First-principles data

1. Tl2SnO3 (Pnma): DFT (r2SCAN) stiffness matrix element C44 23.1 GPa, stiffness matrix element C55 17.8 GPa, stiffness matrix element C66 14.2 GPa
2. double perovskite Bi₂NiMnO₆ (P2₁/c, No. 14): r2SCAN+U stiffness matrix element C46 -0.6 GPa
3. RuPt₄ (R3̄m, No. 166): DFT (r2SCAN) stiffness matrix element C11 425 GPa, stiffness matrix element C12 233 GPa, stiffness matrix element C13 200 GPa, stiffness matrix element C33 428 GPa, stiffness matrix element C44 67.0 GPa, stiffness matrix element C14 -18.3 GPa
4. MgPtIn₂ (Cmcm, No. 63): DFT (r2SCAN) stiffness matrix element C44 18.7 GPa, stiffness matrix element C55 55.6 GPa, stiffness matrix element C66 30.5 GPa
5. LiPdPaTe₃ (P2₁/m, No. 11): r2SCAN+rVV10 stiffness matrix element C46 -3.1 GPa
6. Ba2ScO4 (I4/mmm): DFT (r2SCAN) stiffness matrix element C11 172 GPa, stiffness matrix element C12 59.7 GPa, stiffness matrix element C13 57.0 GPa, stiffness matrix element C33 172 GPa, stiffness matrix element C44 31.8 GPa, stiffness matrix element C66 56.4 GPa
7. La2Pt5Si (Imm2): DFT (r2SCAN) stiffness matrix element C11 222 GPa, stiffness matrix element C12 114 GPa, stiffness matrix element C13 78.7 GPa, stiffness matrix element C22 182 GPa, stiffness matrix element C23 103 GPa, stiffness matrix element C33 154 GPa
8. Hf₂TiIr₃ (Immm, No. 71): DFT (r2SCAN) stiffness matrix element C11 334 GPa, stiffness matrix element C12 174 GPa, stiffness matrix element C13 124 GPa, stiffness matrix element C22 366 GPa, stiffness matrix element C23 178 GPa, stiffness matrix element C33 362 GPa
9. C₇H₉N₂NaO₆ (P1̄, No. 2): r2SCAN+rVV10 stiffness matrix element C24 3.5 GPa, stiffness matrix element C25 -0.9 GPa, stiffness matrix element C26 3.7 GPa, stiffness matrix element C34 11.8 GPa, stiffness matrix element C35 0.6 GPa, stiffness matrix element C36 2.8 GPa
10. Ge4SeS3 (P-1): r2SCAN+rVV10 stiffness matrix element C24 0.5 GPa, stiffness matrix element C25 0.1 GPa, stiffness matrix element C26 9.4 GPa, stiffness matrix element C34 -0.1 GPa, stiffness matrix element C35 -0.3 GPa, stiffness matrix element C36 3.4 GPa
11. BaFe₂(P₂O₇)F₂ (Pmmn, No. 59): r2SCAN+U stiffness matrix element C44 38.8 GPa, stiffness matrix element C55 36.7 GPa, stiffness matrix element C66 50.0 GPa
12. La₂IrPdC (P4/mmm, No. 123): DFT (r2SCAN) stiffness matrix element C11 171 GPa, stiffness matrix element C12 57.7 GPa, stiffness matrix element C13 43.5 GPa, stiffness matrix element C33 404 GPa, stiffness matrix element C44 14.2 GPa, stiffness matrix element C66 33.1 GPa